{"compound": "α-quartz germanium(IV) oxide", "space_group": "P3121, No. 152", "system": "Si_i", "method": "DD-RSH-CAM", "remark": "the guest may have taken a host atom's site; this charge state isn't settled", "nearest-neighbour Si–O distance, charge state +4 [angstrom]": 1.57, "nearest-neighbour Si–O distance, charge state +2 [angstrom]": 1.57}
{"compound": "hafnium zirconate (HfZrO4)", "space_group": "P-1, No. 2", "system": "Si_Hf, ordered alloy", "method": "DD-RSH-CAM", "nearest-neighbour Si–O distance, charge state -1 [angstrom]": 1.64, "off-centre displacement of the Si atom at charge -1 [angstrom]": 0.67, "nearest-neighbour Si–O distance, charge state -2 [angstrom]": 1.75, "off-centre displacement of the Si atom at charge -2 [angstrom]": 0.52}
{"compound": "bixbyite diindium trioxide", "space_group": "Ia-3, No. 206", "system": "Si_i", "method": "DFT-r2SCAN", "nearest-neighbour Si–O distance, charge state +4 [angstrom]": 1.63}
{"compound": "monoclinic hafnium(IV) oxide", "space_group": "P21/c, No. 14", "system": "Si_Hf", "method": "DD-RSH-CAM", "nearest-neighbour Si–O distance, charge state -1 [angstrom]": 1.66, "off-centre displacement of the Si atom at charge -1 [angstrom]": 0.62, "nearest-neighbour Si–O distance, charge state -2 [angstrom]": 1.74, "off-centre displacement of the Si atom at charge -2 [angstrom]": 0.51}
{"compound": "lead zirconate titanate 50/50 (Pb2ZrTiO6)", "space_group": "R3m, No. 160", "system": "Si_i", "method": "DD-RSH-CAM", "remark": "this charge state isn't settled", "nearest-neighbour Si–O distance, charge state +4 [angstrom]": 1.68, "nearest-neighbour Si–O distance, charge state +2 [angstrom]": 1.63, "nearest-neighbour Si–O distance, charge state 0 [angstrom]": 1.66}
{"compound": "paratellurite (tellurium(IV) oxide)", "system": "Si_Te", "method": "DD-RSH-CAM", "nearest-neighbour Si–O distance, charge state 0 [angstrom]": 1.60, "off-centre displacement of the Si atom at charge 0 [angstrom]": 0.55, "nearest-neighbour Si–O distance, charge state -2 [angstrom]": 1.53, "off-centre displacement of the Si atom at charge -2 [angstrom]": 0.53}
{"compound": "alpha-gallium sesquioxide", "space_group": "R-3c, No. 167", "system": "Si_O", "method": "DFT-HSE06", "remark": "this charge state isn't settled", "nearest-neighbour Si–O distance, charge state 0 [angstrom]": 1.78, "off-centre displacement of the Si atom at charge 0 [angstrom]": 0.90, "nearest-neighbour Si–Ga distance, charge state -2 [angstrom]": 2.16, "off-centre displacement of the Si atom at charge -2 [angstrom]": 0.05}
{"compound": "sapphire (aluminum(III) oxide)", "system": "Si_O", "method": "DFT-HSE06", "nearest-neighbour Si–O distance, charge state +6 [angstrom]": 1.76, "off-centre displacement of the Si atom at charge +6 [angstrom]": 1.95, "nearest-neighbour Si–O distance, charge state +4 [angstrom]": 1.63, "off-centre displacement of the Si atom at charge +4 [angstrom]": 1.19, "nearest-neighbour Si–O distance, charge state +3 [angstrom]": 1.68, "off-centre displacement of the Si atom at charge +3 [angstrom]": 1.12}